First-principles data

Q: What does HSE06+D4 give for Cd2SiO4 [Pbam]?
A: The calculated direct band gap is 2.403 eV.

Task: estimate the GGA-PBE result for the (100) surface of In3GaTe4 [I-42m] (4.1 Å film) (remark: doubtful: it includes the strain energy of another functional's geometry).
Answer: surface energy σ 0.17 J/m2

Task: estimate the GGA-PBEsol result for carbon at the nitrogen position (C_N) (site 1 of 2) in GaSc2N3 [Immm] (site fraction 1/15).
Answer: unit-cell edge length a 3.123 angstrom, b lattice parameter 4.496 angstrom, lattice parameter c 9.208 angstrom, average distance from the dopant site to its 6 nearest neighbors 2.219 angstrom and atomic volume change ΔΩ/Ω0 0.908 %

Q: What does GGA-PBEsol give for the (010) surface of HfZrNiP [P21/m] (3.6 Å film)?
A: The density of states N(E) averaged over approximately EF ± 0.2 eV is 1.170 states/eV per atom.

Q: What does revPBE give for Hg substituting for In (site 1 of 5) in In5AlP3As3 [P3m1] (1 in 15)?
A: The calculated max. energy gap near EF is 0.333 eV and the calculated energy of the lowest unoccupied state relative to the highest occupied state is 0.000 eV.

Task: estimate the r²SCAN result for V3Nb2TaN6 [Amm2].
Answer: ΔEf -1.28 eV per atom

Q: What does PBE+rVV10L give for a (10-10)-oriented hexagonal close-packed Ru surface (11.7 Å thick film)?
A: The work function is 4.91 eV.
Measurements on it find a work function of 4.6 eV (single crystal, (10-10) face, recommended from several methods).

Q: What does PBE+D3 give for a neutral Te-on-Ga antisite in rock-salt GaTe [Fm-3m] (32-atom cell)?
A: The density of states N(E) averaged over approximately EF ± 0.4 eV is 0.370 states/eV per atom.